DFT results

Task: estimate the r2SCAN+rVV10 result for Bi2GeS5 [P-1].
Answer: net magnetization 0.0 μB/atom

Q: What does r2SCAN+rVV10 give for Ir2Ni2S5 [P2/c]?
A: The calculated density is 8.24 g/cm3, the E_compound − E_competing phases is 26 meV/atom and the E_coh per atom is 4.97 eV per atom.

Task: estimate the r2SCAN meta-GGA result for the (210) surface of CoRhSi [Pnma].
Answer: vacuum work function 4.9 eV

Q: What does r2SCAN+rVV10 give for SiAs2Se5 [P-1]?
A: The formation energy per atom is -0.2 eV per atom.

Q: What does r2SCAN meta-GGA give for SnGe5Si [P-1]?
A: The calculated density is 5.05 g/cm3 and the E_compound − E_competing phases is 30 meV/atom.

Q: What does r2SCAN meta-GGA give for Ti2Si5 [P-1]?
A: The mean atomic volume is 15 Å^3/atom.

Q: What does r2SCAN meta-GGA give for Cu8Si [F-43m]?
A: The net magnetization is 0.0 μB/atom.

Q: What does r2SCAN+U give for In2MnZnCu2O6 [Pm]?
A: The shear modulus μ is 35 GPa and the tensile modulus is 98 GPa.